Simulation summary

gas-phase reaction Ti(CH3)Cl3 + HCOOH → Ti(HCOO)(CH3)Cl2 + HCl by PW6B95-D3(BJ)//ωB97X-D3(BJ) (remark: the same calculation in ωB97M-V missed its lab check on transition metals' reaction enthalpies) -> H(products) − H(reactants) at 298 K 18.3 kJ/mol
alpha-AlF3(11-20), reaction Al* + 3 F* + 2 Zn(C2H5)2(g) → Al vacancy + AlF(C2H5)2(g) + 2 ZnF(C2H5)(g) at a top Al atom (originally bonded to 5 F), 1.39 nm² surface cell by HSE06-D3(BJ)//r2SCAN+rVV10 (remark: r2SCAN+rVV10 missed its lab check on which materials etch) -> overall reaction energy per atom removed 5.22 eV
polar Pca2₁ Hf0.5Zr0.5O2 containing Sr on 6.25% of cation sites together with compensating O-site vacancies on 3.12% of O sites, on a (001) polar-phase template at +2% epitaxial strain, in its own energetically favored orientation, one Hf15Zr15Sr2O62 quasirandom configuration by HSE06 on r2SCAN+rVV10 geometries (remark: not checked against measurements) -> energy referenced to the polar Pca21 film -15.4 meV per formula unit
amorphous In-Ga-Zn oxide (In:Ga:Zn = 2:3:1), In atom (with a share of the trapped electrons; neighbours O at 2.09, 2.24, 2.32, 2.36 and 2.43 Å; nearest metal Ga at 2.66 Å; 1.85 Å from the defect) at an O vacancy (charge 0; the missing O was bonded to 2 In and 2 Ga; nearest metals Ga at 1.6 Å, In at 1.8 Å, In at 2.5 Å, Ga at 2.8 Å and Zn at 2.9 Å) by r2SCAN ΔSCF (remark: not checked against measurements; a learned potential made the glass) -> In 3d XPS binding energy shift vs. the mean over In atoms in the defect-free film -0.08 eV
amorphous oxide of In and Zn in the atomic ratio 1:2, O atom (bonded to 1 In and 3 Zn at 1.96 to 2.18 Å), quenched structure 5, no defects by LAK on r2SCAN geometries (remark: such values missed their lab check; a learned potential made the glass) -> C_Q(¹⁷O) 3.06 MHz
1H-MoSe2 monolayer (free-standing) with one upper-face Se replaced by O, plus one Ar atom, permeation TS by rev-vdW-DF2 on r2SCAN+rVV10 geometries (remark: bonds of the sheet break open; new bonds form within the sheet) -> total magnetization 2 μB
Zr-O bond breaking by OH⁻(aq) in ZrO2 modeled as a Zr(OH)3-OZr(OH)3 cluster, no explicit water beyond the model, etchant concentration 1 mol·L⁻¹, hydrolysis mechanism by LC-ωPBE-D3(BJ)/SMD//B3LYP-D4 (remark: this method missed its lab check; includes the metal's uptake of water; the metal may hold too few waters; with so few waters the separated reactants lie too high, so the etchant seems too reactive; forms with a further bridge, which can be much lower, were left out) -> relative Gibbs energy of the pre-reactive complex (25 °C, separated reactants as zero) -86.1 kJ/mol, activation free energy ΔG‡ for breaking the Zr-O bond at 25 °C (referenced to infinitely separated reactants) -3.8 kJ/mol, relative Gibbs energy of the post-reaction complex (25 °C, separated reactants as zero) -6.8 kJ/mol
wurtzite gallium nitride (P63mc), fluorine–phosphorus complex (F_i–P_N), charge -1, Cs symmetry, local vibrational mode: the 2nd highest of 9, mostly of atoms other than the defect's F by r²SCAN (remark: the structure may be metastable in r2SCAN) -> mode kinetic energy fraction on N at 2.33 Å from the defect's F 0.43, mode kinetic energy fraction on N at 2.34 Å from the defect's F 0.38, fractional contribution of the defect's fluorine atom to the kinetic energy of the mode 0.07
polar Pca2_1 HfO2(001) slab between the (110) faces of two rhodium electrodes shorted together, 8 cation planes thick, fcc Rh strained to fit the film, abrupt single-domain model, polarization counted from cubic fluorite, polarized from bottom to top, with one O moved from the film's outermost layer into the electrode at the bottom interface, one per 79 Å², neutral cell, planes counted from the interface that the polarization points away from by r2SCAN+rVV10 (remark: not checked against measurements) -> defect-induced band shift in cation layer 1 with respect to the Fermi level -0.15 eV, defect-induced band shift in cation layer 2 with respect to the Fermi level -0.17 eV, defect-induced band shift in cation layer 3 with respect to the Fermi level -0.15 eV, defect-induced band shift in cation layer 4 with respect to the Fermi level -0.12 eV, defect-induced band shift in cation layer 5 with respect to the Fermi level -0.09 eV, defect-induced band shift in cation layer 6 with respect to the Fermi level -0.06 eV
non-polar orthorhombic (Pbcn) HfO2 with Y on 3.12% of the cation sites and H on 1.56% of the anion sites, stress-free, one quasi-random Hf31YO63H cell by r2SCAN+rVV10 -> crystal volume per cation-sublattice site 36.48 Å3
sulfur-doped 4H-SiC (P6_3mc) containing 3.0×10²¹ cm⁻³ of substitutional S_C (6.25% of that sublattice), dopants: neutral and periodic, site: hexagonal, neighbors: 4 Si, lattice: undoped r2SCAN, site symmetry: 3m, SOC: off by HSE06 on r2SCAN geometries (remark: not checked against measurements) -> calculated EC − EV of the undoped host 3.137 eV
aqueous oxidation of the Ge-Si bond of Ge(OH)2-Si on an edge of a ten-atom cage cut from silicon and capped with H, as on a (100) face, with Si elsewhere (a cluster model of SiGe) by H2O2, 3 extra explicit H2O, [etchant] = 1 M, multistep oxidation pathway by LC-ωPBE-D3(BJ)/SMD//B3LYP-D4 (remark: this method missed its lab check; ωB97M-V's barriers for Ge and SiGe are far above those from measured etch rates) -> overall free-energy barrier ΔG‡ (25 °C, largest climb from the reactants or any earlier minimum) 118.9 kJ/mol, log10 k (Eyring, per bond, k in s⁻¹, 25 °C, 1 M etchant) -8.0
polar Pca2_1 Hf0.5Zr0.5O2(111) slab between the (0001) faces of two ruthenium electrodes shorted together, 6 cation planes thick, ordered alloy, hcp Ru strained to fit the film, abrupt single-domain model, polarization counted from cubic fluorite, with Ge in place of all the outermost cations at its top interface by RPBE on r2SCAN+rVV10 geometries (remark: not checked against measurements) -> difference in average electron barrier height of the two interfaces (polarization up minus down) -0.17 eV, up-polarity energy with respect to down polarity -0.28 J m⁻²
platinum dialuminide (Fm-3m), Ar bound to the Al vacancy, Ar with 4 Pt and 6 Al neighbors by PBEsol on rescaled r2SCAN geometries (remark: not checked against measurements; the lowest interstitial has a host atom off its site, which may take a high barrier to reach; in the undisturbed crystal it would dissolve less, bind to vacancies much more strongly and perhaps move faster) -> interstitial Ar–vacancy binding energy without zero-point correction (positive = attractive) 1.26 eV, Ar–vacancy binding energy (relative to interstitial Ar, positive for attraction, with r2SCAN ZPE correction) 1.26 eV
reaction Ni(CO)4* → Ni(CO)3* + CO* on Ni-terminated δ-Ni2Si(100) (axes b < a < c) precovered with 2.9 N(CH3)2 per nm², surface cell area 1.05 nm² by r2SCAN+rVV10//rev-vdW-DF2 (remark: the same calculation in rev-vdW-DF2 missed its lab check on clean surfaces' barriers; may include the slab's own magnetism; the layer rearranges into a higher form than its reference, and a lower one may exist; an adsorbed state may be short-lived; it may split as it lands; the saddle is mainly another motion than the bond's breaking) -> activation energy (Ea) relative to the adsorbed reactant state 0.02 eV
amorphous oxide of In and Zn in the atomic ratio 1:3, Zn atom (bonded to 5 O at 1.93 to 2.45 Å), quenched structure 7, no defects by r2SCAN with semicore states (remark: such values missed their lab check; a learned potential made the glass) -> ⁶⁷Zn quadrupolar coupling constant C_Q 29.7 MHz
monoclinic ZrO2 (P21/c), Sr on Zr's site next to interstitial F, charge -3 by r²SCAN (remark: such values missed their lab check) -> O 1s binding energy shift relative to defect-free bulk in the initial-state approximation (single atom 3.2 Å from the defect centre) -0.85 eV, O 1s binding energy shift from the defect-free crystal in the initial-state approximation, for one atom 3.4 Å from the defect centre (lower value of 2 site types at this distance) -0.74 eV, initial-state O 1s core-level binding energy shift relative to the pristine crystal for an atom 3.4 Å from the defect center (higher value of 2 inequivalent site types at that distance) -0.50 eV, O 1s binding energy shift relative to defect-free bulk in the initial-state approximation (single atom 3.6 Å from the defect centre) -0.66 eV, O 1s binding energy shift relative to defect-free bulk in the initial-state approximation (single atom 3.7 Å from the defect centre) -0.89 eV
tetragonal SnO2 (P42/mnm) doped with 5.7×10²⁰ cm⁻³ Pb (2.08% of the Sn sites), periodic array of neutral dopants, at the undoped r2SCAN lattice, site symmetry mmm by r²SCAN (remark: not checked against measurements) -> mean nearest-neighbour distance of lead 2.140 Å, distance from Pb to its closest neighboring atom 2.123 Å, maximum nearest-neighbor (NN) distance d_max of Pb 2.149 Å, deviation of the lead position from the ideal site 0.00 Å, average nearest-neighbor distance of the replaced atom in the undoped crystal 2.064 Å
Ni/Si-terminated NiSi(010) with O at the transition state for inward diffusion, axes b < a < c, the most weakly bound atom of an adsorbed layer of 5.2 O atoms/nm² (3 per cell), with the others left on the surface, between its most stable site on the surface and that up to 2.15 Å deep by rev-vdW-DF2 -> lower of the two O vibrational frequencies perpendicular to the path (host atoms fixed) 255 cm⁻¹, O vibrational frequency (higher of two transverse modes, frozen lattice) 558 cm⁻¹
titanium disilicide (Fddd), isolated 3.1 nm thick (111) slab, a shortest and c longest, 50-atomic-layer slab, Si termination on both sides, each cut 0.28 Å above the next Si plane, 300 K, current ∥ [1-10], atomic-sphere projection by r²SCAN (remark: partly reconstructed from the ideal cut) -> layer-resolved ballistic conductance fraction (layer 19 from the top, Si plane) 0.5 %, layer-resolved ballistic conductance fraction (layer 20 from the top, Si plane) 0.5 %, layer-resolved ballistic conductance fraction (layer 21 from the top, Si plane) 0.5 %, layer-resolved ballistic conductance fraction (layer 22 from the top, Ti plane) 4.3 %, layer-resolved ballistic conductance fraction (layer 23 from the top, Ti plane) 4.4 %, layer-resolved ballistic conductance fraction (layer 24 from the top, Si plane) 0.5 %
amorphous oxide of In and Zn in the atomic ratio 2:1, In atom (with a share of the trapped electrons; neighbours O at 2.06, 2.14, 2.21 and 2.24 Å; nearest metal Zn at 2.73 Å; 5.04 Å from the defect) at interstitial H (charge -1; as a hydroxyl; nearest metals Zn at 2.3 Å, Zn at 2.4 Å, Zn at 2.7 Å, In at 2.7 Å and In at 3.0 Å) by r²SCAN (remark: not checked against measurements; a learned potential made the glass; it may ionize in a larger cell; metals trap two of the electrons, and in HSE06 such forms are almost never as stable as charge +1; without the cell's charged background, about 0.2 eV higher per unit of positive charge; with the core hole its sign may differ) -> In 1s binding energy shift without final-state effects, relative to the In average in the defect-free film 0.02 eV, change in the atom's initial-state In 1s binding energy on introducing the defect 0.06 eV
layered hexagonal (held flat) AlN with Mg on 16.7% of the cation sites and Hf on 16.7% of the cation sites, clamped to the wurtzite phase's (0001) plane at -1% biaxial strain, one quasi-random Al32Mg8Hf8N48 cell by PBEsol (remark: not checked against measurements) -> relative energy (wurtzite film = 0) 290.3 meV per formula unit
amorphous In-Ga oxide (In:Ga = 1:1), O atom (bonded to 3 In; 3.11 Å from the defect) at an O vacancy holding one H (charge +1; as H on metal; the missing O was bonded to 2 In and 2 Ga; nearest metals Ga at 2.1 Å, In at 2.2 Å, Ga at 2.4 Å, In at 2.9 Å and In at 3.4 Å) by r²SCAN (remark: such values missed their lab check; a learned potential made the glass; the structure isn't a minimum in HSE06) -> C_Q(¹⁷O) 4.35 MHz, quadrupolar asymmetry 0.73
Sc single atom on defective free-standing 1H-MoTe2 monolayer with one missing Mo atom, at the minimum-energy position by r2SCAN+rVV10 -> atom-to-midplane distance of the sheet 0.00 Å, Sc Bader charge 1.55 e, Sc magnetic moment (Hirshfeld) 0.15 μB, total magnetisation 3 μB, d_min(Sc–Te) 2.84 Å